Crystal, Symmetry, Method, Wavelength of the dip in reflectivity [nm], R_min at the reflectivity dip [%]
ZnTi2C, #166, r2SCAN, 520, 41
InCu3Ni2, #191, r2SCAN, 610, 51
SnY4Te2Se, #10, r²SCAN+rVV10, 390, 28
SnGa3Ba2, #25, r2SCAN, 520, 36
La4Bi2PS, Imma, r²SCAN+rVV10, 610, 30
SrAuSi3, I4mm, r2SCAN, 690, 49
Ni5Sc4Sr, #123, r2SCAN, 490, 35
In2Pd2La, #11, r2SCAN, 440, 38